Computed values

PbO$_{2}$ (Pnma, no. 62), (100) surface, 4.1 Å thick
functional: MS-B86bl
remark: doubtful: it includes the strain energy of another functional's geometry
E$_{surf}$: 0.34 J m-2

TaCuZn$_{2}$ (P4mm, no. 99), (110) surface, 4.0 Å thick
functional: vdW-DF-cx
E$_{surf}$: 2.23 J m-2

VRuIrGa (F-43m, no. 216), (110) surface, 8.5 Å thick
functional: MACE-MPA-0 (machine-learned potential)
E$_{surf}$: 1.77 J m-2

La$_{5}$NS$_{4}$ (I4/mmm, no. 139), (110) surface, 8.6 Å thick
functional: PET-OMat-S (machine-learned potential)
E$_{surf}$: 0.43 J m-2

IrRh$_{3}$ (Pm-3m, no. 221), (111) surface, 6.6 Å thick
functional: PET-MAD-S 1.6 (machine-learned potential)
E$_{surf}$: 2.34 J m-2

K$_{2}$CdCl$_{4}$ (C2/m, no. 12), (100) surface, 22.9 Å thick
functional: r2SCAN+D3(BJ)
E$_{surf}$: 0.31 J m-2

VCoSi (R-3m, no. 166), (11-20) surface, 5.6 Å thick
functional: SevenNet-0 (machine-learned potential)
E$_{surf}$: 1.96 J m-2

Al2Se3 (Imm2), (110) surface, 10.9 Å film
functional: DFT-HSE06
E$_{surf}$: 0.40 J m-2